First-principles data

## Ti3Nb (space group I4/mmm)
r2SCAN results
compression modulus: 122 GPa

## AlGa2As3 (space group I-4m2), (001) in-plane biaxial strain of +2%, no out-of-plane cell relaxation
PBEsol results
strain energy per atom: 8.313 meV atom⁻¹
avg. in-plane stress (+ = tension): 2.924 GPa

## AuSc2Mg (space group Fm-3m)
PBEsol results
remark: without LO-TO splitting
highest-frequency Γ mode without LO–TO splitting: 276 1/cm

## hexagonal sodium antimonide, at 8 GPa
GW (G₀W₀@HSE06) results
calculated energy gap: 2.25 eV
experiment: Na3Sb (α, P63/mmc) at ambient pressure: band gap = 1.1 eV